Calculated properties

r2SCAN+rVV10 run on ordered PbBr1.5Cl0.5 in P3m1, #156 finished: heat of formation = -1.10 eV/atom
r2SCAN shifted to the HSE06 gap run on SrNpIrO6 in P-31c finished: long-wavelength refractive index = 2.36, high-frequency dielectric constant = 5.59, RI at 589 nm = 2.68, long-wavelength birefringence = 0.459, birefringence at 589 nm = 0.844, direct absorption edge (α = 1 μm⁻¹) = 1.74 eV
HSE06 hybrid DFT run on BaGdCuTe2Se in Cmcm, #63 finished: theoretical lowest direct bandgap = 1.69 eV, theoretical band gap with SOC = 1.07 eV
r2SCAN with spin–orbit coupling run on BaVOF5 in Pbcm, #57 finished: energy separation of the spin-split valence bands = 0.00 meV, VB spin-splitting coefficient α = 0.00 eV Å, conduction-band spin splitting = 0.00 meV, spin-splitting parameter α of the conduction band = 0.00 eV Å
r2SCAN meta-GGA run on LaCuAu3 in Cmcm, #63 finished: size of the Cu NMR quadrupolar coupling C_Q = 7.53 MHz, frequency of the uppermost Cu NQR line = 3.77 MHz
r2SCAN+U run on Na4LiCe3O8 in R-3m, #166 finished: m(Ce) = 0.33 μB
r2SCAN meta-GGA run on V4CoRu5 in P4/mmm, #123 finished: CIE L* = 83, redness (a*) = 1, CIE 1976 b* coordinate = -2, metric chroma C*_ab = 2
r2SCAN meta-GGA run on Ba5Ga5Sb in P-6m2, #187 finished: barycentre of the filled part of the Sb 5s band referenced to the Fermi energy = -9.04 eV, Sb 5p electron count per atom (filled states) = 4.8, barycentre of the filled part of the Sb 5p band referenced to the Fermi energy = -2.32 eV
r2SCAN+U run on FeIn2AlO6 in R3 finished: bulk modulus B = 188 GPa
r2SCAN meta-GGA run on Ir2GaB in Cmcm, #63 finished: cell volume per atom = 12.4 Å3/atom
r2SCAN meta-GGA run on BaPdRuO6 in P312 finished: theoretical E_gap = 0.00 eV
r2SCAN+rVV10 run on In3SiF7 in Cm, #8 finished: mean net atomic charge of In from Bader analysis = 0.91 e, mean net atomic charge of Si from Bader analysis = 3.41 e, mean net atomic charge of F from Bader analysis = -0.88 e
r2SCAN meta-GGA run on VMoRu in P4/nmm, #129 finished: small-sphere absorption in water over the 400–700 nm range = 7.4 μm²/μm³, small-sphere absorption in water over the 700–1350 nm range = 2.3 μm²/μm³
r2SCAN+U+rVV10 run on FeHfCl6 in C2/c, #15 finished: EFG V_zz (Fe) = 20.0 ×10²¹ V/m², (V_xx − V_yy)/V_zz at the Fe site = 0.08, EFG V_zz (Hf) = 1.95 ×10²¹ V/m², (V_xx − V_yy)/V_zz at the Hf site = 0.06, size of the Hf NMR quadrupolar coupling C_Q = 159 MHz, frequency of the uppermost Hf NQR line = 34.1 MHz
r2SCAN meta-GGA run on La2MgAg3Al4 in P-4m2, #115 finished: plasma energy = 4.39 eV, rms band velocity at the Fermi level = 5.65 ×10⁵ m/s, product of electrical resistivity ρ and carrier mean free path λ = 15.2 ×10⁻¹⁶ Ω m², minimum plasma frequency = 3.59 eV, highest plasma frequency ω_p in any direction = 4.74 eV, ρ × λ (best axis) = 13.2 ×10⁻¹⁶ Ω m²
r2SCAN meta-GGA run on La3Au2Zn4 in C2/m, #12 finished: La 5d partial density of states at the Fermi level per eV per La atom = 1.12, La 4f partial density of states at the Fermi level per eV per La atom = 0.16, Au 5d partial density of states at the Fermi level per eV per Au atom = 0.063, Zn 3d partial density of states at the Fermi level per eV per Zn atom = 0.008